Computed values

AgNi2Zn3 in P4/mmm by r2SCAN → width of the hyperbolic frequency range 0.00 eV, ⟨ε2^inter⟩ (800–2500 nm) 24
BaCuSbSn in Cmcm by r²SCAN+rVV10 → width of the hyperbolic frequency range 0.00 eV, ⟨ε2^inter⟩ (800–2500 nm) 28
SrGeP in P4/nmm by r²SCAN+rVV10 → width of the hyperbolic frequency range 0.70 eV, ⟨ε2^inter⟩ (800–2500 nm) 1.1
Au4CuMg2Sn in R-3m by r2SCAN → width of the hyperbolic frequency range 0.00 eV, ⟨ε2^inter⟩ (800–2500 nm) 43
AcGa2Pd2Sc in P-3m1 by r2SCAN → width of the hyperbolic frequency range 0.00 eV, ⟨ε2^inter⟩ (800–2500 nm) 37
CuGe4Pd3Sr2 in P-4m2 by r2SCAN → width of the hyperbolic frequency range 0.00 eV, ⟨ε2^inter⟩ (800–2500 nm) 35
Cu2InZn in P4/mmm by r2SCAN → width of the hyperbolic frequency range 0.08 eV, ⟨ε2^inter⟩ (800–2500 nm) 14
Cu2Hf3Zn9 in Immm by r2SCAN → width of the hyperbolic frequency range 0.00 eV, ⟨ε2^inter⟩ (800–2500 nm) 41
InSb3 in Cmcm by r²SCAN+rVV10 → width of the hyperbolic frequency range 0.27 eV, ⟨ε2^inter⟩ (800–2500 nm) 39
Cu2La2Zn in Cmmm by r2SCAN → width of the hyperbolic frequency range 0.00 eV, ⟨ε2^inter⟩ (800–2500 nm) 45
Mg8Pd2Al in C2/m by r2SCAN → width of the hyperbolic frequency range 0.00 eV, ⟨ε2^inter⟩ (800–2500 nm) 68
Ca2Pt7ZnP3 in I-4m2 by r2SCAN → width of the hyperbolic frequency range 0.00 eV, ⟨ε2^inter⟩ (800–2500 nm) 37
Ag3Sc2Zn4 in P-3m1 by r2SCAN → width of the hyperbolic frequency range 0.00 eV, ⟨ε2^inter⟩ (800–2500 nm) 36
CaPdSn6 in Amm2 by r2SCAN → width of the hyperbolic frequency range 0.00 eV, ⟨ε2^inter⟩ (800–2500 nm) 73
Y3Cu4P4O2 in I4/mmm by r2SCAN → width of the hyperbolic frequency range 0.25 eV, ⟨ε2^inter⟩ (800–2500 nm) 10
Ru3Si2Y in P6/mmm by r2SCAN → width of the hyperbolic frequency range 0.00 eV, ⟨ε2^inter⟩ (800–2500 nm) 38
AgAlLa2 in Pmm2 by r2SCAN → width of the hyperbolic frequency range 0.00 eV, ⟨ε2^inter⟩ (800–2500 nm) 44
CuPdSb2 in P-3m1 by r2SCAN → width of the hyperbolic frequency range 0.00 eV, ⟨ε2^inter⟩ (800–2500 nm) 52
Ca4Mg5Sr in P4/mmm by r2SCAN → width of the hyperbolic frequency range 0.00 eV, ⟨ε2^inter⟩ (800–2500 nm) 9.1
Cu2Ga3Sc3 in Cmcm by r2SCAN → width of the hyperbolic frequency range 0.00 eV, ⟨ε2^inter⟩ (800–2500 nm) 42
LaSi2Zn3 in C2/m by r2SCAN → width of the hyperbolic frequency range 0.00 eV, ⟨ε2^inter⟩ (800–2500 nm) 41
Au3Zn7 in C2/m by r2SCAN → width of the hyperbolic frequency range 0.00 eV, ⟨ε2^inter⟩ (800–2500 nm) 39
Cu5La2Rh5 in Pmmm by r2SCAN → width of the hyperbolic frequency range 0.00 eV, ⟨ε2^inter⟩ (800–2500 nm) 48
θ-Ni2Si by r2SCAN → width of the hyperbolic frequency range 0.08 eV, ⟨ε2^inter⟩ (800–2500 nm) 19
Ba2Hg3Sn in Cm by r2SCAN → width of the hyperbolic frequency range 0.00 eV, ⟨ε2^inter⟩ (800–2500 nm) 27
AlLa3Ru in P-1 by r2SCAN → width of the hyperbolic frequency range 0.00 eV, ⟨ε2^inter⟩ (800–2500 nm) 43
AlCa2Zn3 in Fmmm by r2SCAN → width of the hyperbolic frequency range 0.00 eV, ⟨ε2^inter⟩ (800–2500 nm) 31
BaIn6Pd in P4/mmm by r2SCAN → width of the hyperbolic frequency range 0.00 eV, ⟨ε2^inter⟩ (800–2500 nm) 29
InIrSr2 in Amm2 by r2SCAN → width of the hyperbolic frequency range 0.13 eV, ⟨ε2^inter⟩ (800–2500 nm) 25
ClHgIn in I4/mmm by r²SCAN+rVV10 → width of the hyperbolic frequency range 0.35 eV, ⟨ε2^inter⟩ (800–2500 nm) 0.33
Mg2Ni2Sr in I4/mmm by r2SCAN → width of the hyperbolic frequency range 0.00 eV, ⟨ε2^inter⟩ (800–2500 nm) 26
As5Sn6 in C2/m by r²SCAN+rVV10 → width of the hyperbolic frequency range 0.00 eV, ⟨ε2^inter⟩ (800–2500 nm) 57